Calculated properties

Calculations on an O atom (bonded to 2 In and 2 Zn; 3.53 Å from the defect) at an O vacancy (charge 0; the missing O was bonded to 2 In, 1 Ga and 1 Zn; nearest metals Ga at 1.4 Å, In at 2.0 Å, Zn at 2.5 Å, In at 2.7 Å and Zn at 3.2 Å) in amorphous-phase InGaZnO4 with LAK on r2SCAN geometries (remark: such values missed their lab check; a learned potential made the glass) yield a ¹⁷O C_Q of -3.16 MHz.